DFT results

C2H7CmO8S in P-1; r²SCAN+rVV10; formation energy -1.43 eV/atom
Cs$_{2}$SnS$_{3}$ in C2/m; r²SCAN+rVV10; valence-band separation E$_{v1}$ − E$_{v2}$ 0.00 eV
La$_{6}$Au$_{5}$Ge in Immm; r²SCAN; Ge 4s electron count per atom (filled states) 1.4; occupied Ge 4s band center relative to the Fermi level -8.19 eV; Ge 4p electron count per atom (filled states) 3.0; occupied Ge 4p band center relative to the Fermi level -1.76 eV
CaSi2B2O8 in Pnma; r²SCAN; elastic stiffness C44 65.6 GPa; elastic stiffness C55 90.0 GPa; elastic stiffness C66 61.5 GPa
Zn$_{3}$Ga$_{7}$ in C2/m; r²SCAN; bare intraband plasma frequency ħω_p 9.94 eV; minimum unscreened plasma energy over polarizations 8.87 eV; lowest plasmon energy 13.40 eV; localized surface plasmon resonance quality factor −ε$_{1}$/ε$_{2}$ at 633 nm 1.8; fraction of incident sunlight absorbed by an opaque specimen 11 %; daylight transmission at 10 nm thickness 11 %
Cs$_{2}$MgZnSb$_{2}$ in Ibam, 121Sb Mössbauer parameters; r²SCAN+rVV10; isomer shift at Sb nuclei (InSb standard) 0.94 mm/s; Mössbauer quadrupole coupling of antimony 3.07 mm/s; EFG tensor eigenvalue V$_{zz}$ for Sb -7.01 ×10²¹ V/m²; asymmetry parameter of the electric field gradient at Sb 0.29
Sr$_{3}$Ga$_{2}$Sn$_{2}$ in Immm; r²SCAN; K$_{0}$ 40 GPa
Rb$_{2}$MnI$_{4}$ in P2$_{1}$/m; r²SCAN+U+rVV10; electron effective mass m$_{e}$* along the b direction 17 m₀; electron effective mass at 3° from the a axis 17 m₀
orthorhombic CaEuTi2N4 in Pmm2; HSE; calculated bandgap energy 0.08 eV
BaSr$_{6}$Ir in C2/c; r²SCAN; Ba atomic magnetic moment μ(Ba) 0.07 Bohr magnetons; Ir atomic magnetic moment μ(Ir) 0.07 Bohr magnetons
YPt$_{7}$Sn$_{2}$P$_{2}$ in I4/mmm; r²SCAN; mean atoms-in-molecules (AIM) charge on Y 1.79 e; mean atoms-in-molecules (AIM) charge on Pt -0.58 e; mean atoms-in-molecules (AIM) charge on Sn 0.81 e; mean atoms-in-molecules (AIM) charge on P 0.32 e
Zr$_{4}$Zn$_{2}$N in Fd$\bar{3}$m; r²SCAN; elastic stiffness C11 226 GPa; elastic stiffness C12 90.2 GPa; elastic stiffness C44 48.8 GPa
SrMg9Al2 in I41/amd; r²SCAN; ε$_{2}$^inter(3 eV) 5.6; ε$_{2}$^inter(5 eV) 1.3
SrTb$_{2}$Se$_{4}$ in Pnma; r²SCAN+rVV10; K/μ 1.93; longitudinal wave velocity 3.88 km s⁻¹; shear wave velocity 2.15 km s⁻¹; average sound velocity 2.39 km s⁻¹; Debye temperature T$_{D}$ 236 K; κ$_{L}$,min 0.50 W m⁻¹ K⁻¹
Y3CoBi in P21/m; r²SCAN+rVV10; formation energy -0.50 eV/atom
CaIr$_{2}$ZnSi in P4/nmm; r²SCAN; Ca 3d contribution to N(E$_{F}$) in states per eV per Ca atom 0.13; Ir 5d contribution to N(E$_{F}$) in states per eV per Ir atom 0.23; Zn 3d contribution to N(E$_{F}$) in states per eV per Zn atom 0.010; Si 3p contribution to N(E$_{F}$) in states per eV per Si atom 0.17
NaLi$_{4}$Cu$_{3}$F$_{12}$ in Im$\bar{3}$; r²SCAN; bare intraband plasma frequency ħω_p 0.15 eV; onset of interband transitions 2.64 eV; fraction of incident sunlight absorbed by an opaque specimen 92 %; daylight transmission at 10 nm thickness 94 %; average interband ε₂ between 800 and 2500 nm 0.15
Na$_{5}$Ca$_{2}$Al(PO$_{4}$)$_{4}$ in Cc; r²SCAN; K$_{0}$ 58 GPa
Ni$_{9}$Si$_{4}$B$_{2}$ in I$\bar{4}$2m; r²SCAN; B–B nearest-neighbor distance 2.06 Å; first-neighbor distance r(Ni–B) 2.15 Å; first-neighbor distance r(Ni–Si) 2.23 Å
Sc$_{6}$Sn$_{2}$CO in Fm$\bar{3}$m; r²SCAN; EFG tensor eigenvalue V$_{zz}$ for O 0.00 ×10²¹ V/m²
C6H8CdCl2N2 in P21/m; r²SCAN+rVV10; K$_{0}$ 17 GPa
La$_{3}$In$_{5}$O$_{12}$ in Ia$\bar{3}$d; r²SCAN + spin-orbit coupling; E$_{g}$ (r2SCAN+SOC) 2.71 eV
CuMgPt2O6 in Cmmm; r²SCAN; hole effective mass along the b axis 1.6 m₀; hole eff. mass (a direction) 3.2 m₀; c-axis hole mass m$_{h}$,c 3.9 m₀
Rb$_{2}$NaCdF$_{6}$ in Fm$\bar{3}$m; r²SCAN; lightness in the CIE L*a*b* color space 52; a* (CIELAB colour) -18; b* value -7; C* (CIELAB color) 20